Calculated properties

Formula	Space group	System	Theory	Remark	Result
bimolecular gas-phase exchange Co(CH2CHCH2)(CO)3 + AlI3 → CoI(CO)3 + Al(CH2CHCH2)I2	-	-	r2SCAN-D4//ωB97X-D3(BJ)	not checked against measurements	reaction enthalpy at 298 K 91.9 kJ/mol
zincite (ZnO)	-	Ba atom occupying a Zn lattice site, defect charge q = 0, n_def = 1 × 10^20 cm^-3, orientation-averaged	HSE06 (partly with r2SCAN force constants) + T-matrix and Boltzmann transport	the same calculation in r2SCAN missed its lab check; may not be converged in the phonon mesh	reduction of the lattice thermal conductivity at 300 K 48 %; added thermal resistivity at 300 K 17 m K/kW
the reaction HCHO* → HCO* + H* on Mo(110) precovered with 3.6 PF3 per nm²	-	1.12 nm² cell	RPBE//rev-vdW-DF2	any barrier to entering the layer is left out	energy of the transition state relative to the gas-phase reactant -1.27 eV
m-phase HfO2 (P21/c) containing aluminum at 9.38% and phosphorus at 9.38% of all cations	-	unstressed, disorder represented by a single Hf26Al3P3O64 quasirandom cell	LDA	not checked against measurements	shortest edge of the pseudocubic cell 5.018 Å; middle edge of the pseudocubic cell 5.108 Å; longest edge of the pseudocubic cell 5.269 Å
α-cristobalite SiO2(101) with a single-silanol density of 4.9 nm⁻²	-	band of the bend of OH bonded to Si (mixed with the Si-O stretch of OH bonded to Si; motion of the slab's own bonds; one mode per cell) at the reacting site after the step O-MoOCl3* + H2S → O-MoOCl2(SH)* + HCl (earlier: MoOCl4 binds at O-H and loses Cl as HCl), supercell cross-section 1.6 nm²	rev-vdW-DF2	not checked against measurements; the product may have lower forms; less sure, as it couples to atoms that were held	infrared intensity (per cell, field normal to the surface) 36 km/mol
O2 adsorbed on H-terminated Ge(110), with one H on each top Ge atom	-	coverage 0.74 per nm², reacted: split into OH (with H from the surface, on Ge) and O (on Ge), 1 O-O bond opened	RPBE-D3//r2SCAN+rVV10	not checked against measurements; other products may be lower	reactive adsorption energy from the gas (negative if exothermic) -2.86 eV
the aqueous equilibrium [Zr(OH)4(H2O)2] + C6H9N3O2 ⇌ [Zr(C6H8N3O2)(OH)3] + 3 H2O	-	ligand, in any protonation state: L-histidinate	LC-ωPBE-D3(BJ)/SMD//B3LYP-D4 with no outer waters	not checked against measurements, and ωB97M-V/SMD's mean absolute error on binding constants is 9.3 log units	log10 of the equilibrium constant at 25 °C 12.7
HN(CH3)2 adsorbed on the Al/Cu-terminated (001) surface of η2-CuAl, indexed with b < c < a	-	-	rev-vdW-DF2	this method missed its lab check on binding energies	harmonic free energy of adsorption at 10 Pa (200 °C) -0.09 eV; harmonic free energy of adsorption at 10 Pa (300 °C) 0.16 eV; harmonic free energy of adsorption at 10 Pa (400 °C) 0.41 eV
wet-etch step cleaving the Ge-H bond of GeH2(GeH3)-H (Ge cluster model) with HF2⁻ and NH4⁺ in water	-	3 additional explicit water molecules, 1 M preassociated etchant, direct pathway without adduct formation	PBE0-D3(BJ)/SMD//B3LYP-D4	this method missed its lab check; ωB97M-V's barriers for Ge and SiGe are far above those from measured etch rates	Gibbs energy barrier at 25 °C (largest rise from the reactants or any minimum reached first) 123.6 kJ/mol; log10 of the Eyring rate per bond in s⁻¹ (25 °C, 1 mol/L of preassociated etchant) -8.9
amorphous Ga-Zn oxide (Ga:Zn = 1:1)	-	O atom (bonded to 2 Ga and 1 Zn; 3.62 Å from the defect) at an O vacancy holding two H (charge +2; as one H on metal and a hydroxyl; the missing O was bonded to 2 Ga and 1 Zn; nearest metals Zn at 1.7 Å, Ga at 1.8 Å, Ga at 3.0 Å, Ga at 3.1 Å and Ga at 3.6 Å)	r2SCAN	not checked against measurements; a learned potential made the glass; includes a lasting rearrangement of the glass; without the cell's charged background, about 0.2 eV higher per unit of positive charge; with the core hole its sign may differ	initial-state O 1s binding-energy shift (relative to its element's mean in the defect-free film) 0.23 eV; initial-state O 1s binding-energy shift (relative to the same atom without the defect) 0.01 eV
Ti2N	P4_2/mnm	P interstitial, P kicks out one N and occupies its site, PH3 and H2 partial pressures of 1 bar each, neglecting compound formation	r2SCAN+rVV10 on rescaled r2SCAN geometries	not checked against measurements; the lowest interstitial has a host atom off its site, which may take a high barrier to reach; in the undisturbed crystal it would dissolve less, bind to vacancies more strongly and perhaps move faster; beyond the dilute limit, so only a formal value	log10 of the solubility in P atoms per host atom (800 °C) -0.9
the reaction TiBr4* + H* → TiBr3* + HBr* on Al-terminated γ-TiAl(110) precovered with 8.8 H per nm²	-	1.37 nm² cell	harmonic transition-state theory on rev-vdW-DF2	this method missed its lab check on clean surfaces' barriers; the layer rearranges into a higher form than its reference, and a lower one may exist; the path's real top is probably higher; only an estimate, as no saddle converged; may be too fast, as any rise to the separated fragments isn't counted	log10 of the forward rate constant in s⁻¹ (200 °C, per site at unit coverages) -13.1; log10 of the forward rate constant in s⁻¹ (300 °C, per site at unit coverages) -8.4; log10 of the forward rate constant in s⁻¹ (400 °C, per site at unit coverages) -5.0
Cu on a Si site at the Si-terminated NiSi2(111)/N-terminated TiN(111) coincidence interface	-	areal solute density 1/0.88 nm⁻², commensurate 7:12 surface cells, θ = 10.9°, ε(TiN) = -2.8%, -2.8%	r2SCAN	not checked against measurements; an idealized interface, with no sites tried inside the TiN; the conductor would break within itself first; the fracture surfaces are metastable	free-surface segregation energy from a substitutional site in bulk NiSi2 (negative if bound) (solute on the NiSi2 fracture surface) 0.18 eV
amorphous Si44O66 (SiOₓ, x = 1.5)	-	reaction Si-O + H2 → Si-H + H-O of one molecule with one Si-O bond, one typical site, bond length 1.62 Å, attacked Si bound to 3 O and 1 Si, leaving O bound to 2 Si with a bond angle of 148°	PBE0-D3(BJ) on r2SCAN+rVV10 geometries	the same calculation in r2SCAN+rVV10 missed its lab check on reaction energies; the glass is a bond-switching model	reaction energy (from the free gas and the empty glass, negative if favourable) 1.70 eV
amorphous In-Zn oxide (In:Zn = 1:2)	-	O atom (bonded to 2 In and 2 Zn at 1.92 to 2.40 Å), defect-free, quenched sample 4	LAK on r2SCAN geometries	such values missed their lab check; a learned potential made the glass	quadrupole coupling C_Q of ¹⁷O -2.12 MHz
Fe	Im-3m	(110)[001] shear loading, all other σij = 0	r2SCAN	functionals differ widely for this metal	true shear stress (at 1.4% shear strain) 1.49 GPa; true shear stress (at 3.5% shear strain) 3.51 GPa; true shear stress (at 7% shear strain) 6.43 GPa; true shear stress (at 10.5% shear strain) 9.46 GPa; true shear stress (at 14% shear strain) 12.0 GPa; true shear stress (at 17.5% shear strain) 13.8 GPa
second reaction intermediate for Si–N bond cleavage by HF in the silicon nitride cluster model SiF3-N(SiH3)2 in aqueous solution	-	2 further explicit waters, etchant at 1 mol/L, associative path; at this point: adduct	B3LYP-D4/C-PCM	-	Si-N distance (bond to the leaving group) 1.948 Å
wurtzite GaN	-	As atom occupying a N lattice site complexed with a missing N atom, total spin moment of 1 μB in the 0 charge state and 0 μB in the -1 charge state	r2SCAN	this method missed its lab check	transition level above valence band (0/-1) 2.23 eV; transition level below conduction band (0/-1) 0.14 eV
amorphous In-Zn oxide (In:Zn = 2:1)	-	In atom (bonded to 5 O at 2.06 to 2.15 Å), defect-free, quenched sample 7	r2SCAN with semicore states	such values missed their lab check, which had only other elements; a learned potential made the glass	quadrupole coupling C_Q of ¹¹⁵In 230 MHz
amorphous In-Ga-Zn-O (In:Ga:Zn = 2:1:3)	-	Ga atom (bonded to 4 O; 3.98 Å from the defect) at interstitial H (charge +1; as a hydroxyl; nearest metals Zn at 2.5 Å, Zn at 2.5 Å, Zn at 2.6 Å, In at 2.7 Å and In at 3.2 Å)	HSE06 on r2SCAN geometries	such values missed their lab check; a learned potential made the glass; includes a lasting rearrangement of the glass	quadrupole coupling C_Q of ⁷¹Ga -16.4 MHz
tetragonal SrTiO3	-	Ir atom occupying a Ti lattice site, charge -1, atom: O with 1 Ti at 1.88 Å, 1 Ir at 2.01 Å and 4 Sr at 2.68 to 2.85 Å, 2.0 Å from the defect	r2SCAN	-	Bader charge of O (ground state) -1.21 e; change in the Bader charge of O (from the perfect crystal) 0.10 e
HfO2/SiO2 on strained Si0.75Ge0.25(001) with the in-plane lattice constant of Si	-	Si vacancy with added H (charge 0; spin moment 1 μB; 2.7 Å into the Si0.75Ge0.25 from the Si0.75Ge0.25/SiO2 interface at the channel's upper face; nearest its centre are H at 0.6 Å, Si at 2.0 Å and Si at 2.2 Å) in a stack	PBEsol on HSE06 geometries	atoms' shifts narrowly missed their lab check; one small model of the interface; the alloy is an ordered stand-in	initial-state Si 2p binding-energy shift caused by the defect (one atom 2.0 Å from the defect's centre) -0.26 eV; initial-state Si 2p binding-energy shift caused by the defect (one atom 2.2 Å from the defect's centre) 0.37 eV; initial-state Si 2p binding-energy shift caused by the defect (one atom 2.4 Å from the defect's centre) 0.50 eV; initial-state Si 2p binding-energy shift caused by the defect (one atom 2.9 Å from the defect's centre) -0.14 eV; initial-state Ge 2p binding-energy shift caused by the defect (one atom 3.5 Å from the defect's centre) -0.04 eV; initial-state Si 2p binding-energy shift caused by the defect (one atom 3.6 Å from the defect's centre, the lower in value of 2 sorts there) -0.04 eV
monoclinic HfO2	P2_1/c	Mg atom occupying a Hf lattice site complexed with a missing O atom, O site with 3 Hf ligands, mean bond length 2.08 Å, net spin moment 0 μB when the charge is +2 and 1 μB when it is +1	HSE06	one charge is never the lowest (negative U); one vibration describes it poorly; from an extrapolated curve; such values missed their lab check	Huang Rhys factor (charge +2, from the geometry of charge +1) 39
•N≡Ga3 dangling bond with an added F, near the interface of Si3N4 on polar-face GaN	-	Si3N4/GaN interface 2, nitrogen-polar (000-1) orientation of the GaN, 1.0 Å into the GaN	r2SCAN	one site in one model; the site was built around H, so may be tight; a lower structure may be missing; the passivant doesn't stay bonded at the defect; the defect moves or rebonds away from this site; its depth differs with its charge; not checked against measurements	binding energy (positive if bound) relative to a free F atom (charge -1 before and after) 2.78 eV; binding energy (positive if bound) relative to a free F atom (Fermi level at mid-gap of GaN) 2.78 eV; binding energy (positive if bound) relative to a free F atom (Fermi level at the CBM of GaN) 3.73 eV